First-principles data

r2SCAN gives CuNi4Co4Ga3O16 in P-4m2 a maximum local magnetic moment of 1.47 μ_B and a modulus of the electron spin polarization P(EF) of 0.00 %.
HSE06 gives HfTi2O6 in Pnma a static dielectric constant κ of 39.2.
r2SCAN predicts that Hf2AgB3 in Cmcm has a ρ_calc of 11.55 g/cm^3, a cohesive energy of 6.47 eV/atom and an electronic DOS g(EF) of 0.188 per eV per atom.
r2SCAN predicts that cubic ordered Ga0.875Al0.125P in F-43m, no. 216 has a ρ_calc of 3.91 g/cm^3, a decomposition energy ΔEd (compound minus competing phases) of 1 meV atom⁻¹ and a cohesive energy of 3.71 eV/atom.
r2SCAN gives cubic Mg2NiPt in Fm-3m, no. 225 an enthalpy of formation of -0.53 eV/atom.
r2SCAN+rVV10 gives rhombohedral ordered MoTe1.5Se0.5 in R3m, no. 160 an enthalpy of formation of -0.39 eV/atom.
r2SCAN+rVV10 gives orthorhombic RuO2 in Pnma, no. 62 a ρ_calc of 6.45 g/cm^3, a decomposition energy ΔEd (compound minus competing phases) of 128 meV atom⁻¹, a cohesive energy of 5.24 eV/atom and an electronic DOS g(EF) of 0.24 per eV per atom. Experiment gives RuO2 (P42/mnm) a cohesive energy of 5.02 eV per atom (heats of formation). Experiment gives RuO2 (tetragonal, P42/mnm) a density of 6970 kg/m³, or 6.97 g/cm³ (298 K).
r2SCAN+rVV10 predicts that trigonal Y2PtTe2 in P-3m1, no. 164 has a shear modulus G of 7 GPa and a Young's modulus E of 18 GPa.
HSE06 predicts that triclinic RbSr2GdSn12O16 in P1, no. 1 has a calculated energy band gap of 2.18 eV.
r2SCAN predicts that Mn2Co8Ru10B in R-3m has a shear modulus G of 113 GPa and a Young's modulus E of 292 GPa.
HSE06 gives orthorhombic Bi2ZnO5 in Pbca, no. 61 a calculated energy band gap of 1.40 eV.
r2SCAN+U predicts that cubic LaCu3Ti4O12 in Im-3, no. 204 has a V/N of 10.4 Å³ per atom.
r2SCAN gives Er5Rh2B8 in Cmmm (no spin) an enthalpy of formation of -0.67 eV/atom.
r2SCAN gives triclinic MgS2O7 in P1, no. 1 a calculated energy band gap of 6.48 eV.
r2SCAN+U+rVV10 predicts that monoclinic Na3Co7O14 in Cm, no. 8 has a magnetization M of 0.00 Bohr magnetons per atom.
r2SCAN+rVV10 predicts that hexagonal WTeSe in P63mc, no. 186 has a V/N of 23.1 Å³ per atom.
r2SCAN predicts that hexagonal AcPtSn in P-62m, no. 189 has a shear modulus G of 38 GPa and a Young's modulus E of 99 GPa.
r2SCAN predicts that orthorhombic SnSe2 in Pnma, no. 62 has a magnetization M of 0.00 Bohr magnetons per atom.
r2SCAN+rVV10 gives orthorhombic Sr2Ag2SeSF2 in Pmma, no. 51 a ρ_calc of 5.85 g/cm^3, a decomposition energy ΔEd (compound minus competing phases) of 4 meV atom⁻¹ and a cohesive energy of 4.51 eV/atom.
TASK gives tetragonal Ba3Lu2Ag2O5Te2 in I4/mmm, no. 139 an excess of the minimum direct energy gap over Eg (DFT, TASK functional) of 0.00 eV.
r2SCAN gives tetragonal SrRu2As2 in I4/mmm, no. 139 a magnetization M of 0.00 Bohr magnetons per atom.
r2SCAN predicts that Ruddlesden-Popper Sr3Fe2O6 in I4/mmm, no. 139 has an incompressibility of 120 GPa.
r2SCAN+rVV10 gives triclinic Sn3Ge19Si4 in P1, no. 1 a V/N of 23.8 Å³ per atom.
HSE06 predicts that tetragonal TlHgInTe4 in I-4, no. 82 has a calculated energy band gap of 0.73 eV.